First-principles data

Ta–Hf–Ge–Si–O glass (18.7 at.% Ta, 5.1 at.% Hf, 3.3 at.% Ge, 3 at.% Si and 69.8 at.% O) / r²SCAN (remark: a learned potential made the glass) / εs 13.506
SbTeSeS glass (atomic ratio Sb:Te:Se:S = 38:24:14:24) / r2SCAN+rVV10 (remark: a learned potential made the glass) / ε(0) 35.9
Ta–Ga–Hf–O glass (18.2 at.% Ta, 9.9 at.% Ga, 3.8 at.% Hf and 68.1 at.% O) / r²SCAN (remark: a learned potential made the glass) / εs 14.449
Si–Al–O glass (20.8 at.% Si, 15.1 at.% Al and 64.2 at.% O) / r²SCAN (remark: a learned potential made the glass) / εs 4.767
In–Ga–Sn–O glass (14 at.% In, 13.3 at.% Ga, 10.6 at.% Sn and 62.1 at.% O) / r²SCAN (remark: a learned potential made the glass) / εs 14.270
amorphous Al61Ti39 oxide / r²SCAN (remark: a learned potential made the glass) / εs 15.402
Si–Al–Zr–B–O–N glass (26.6 at.% Si, 5 at.% Al, 4.6 at.% Zr, 2.3 at.% B, 37.5 at.% O and 24 at.% N) / r²SCAN (remark: a learned potential made the glass) / εs 7.653
Si–Al–O–N glass (24.2 at.% Si, 16.8 at.% Al, 30.1 at.% O and 28.9 at.% N) / r²SCAN (remark: a learned potential made the glass) / εs 7.321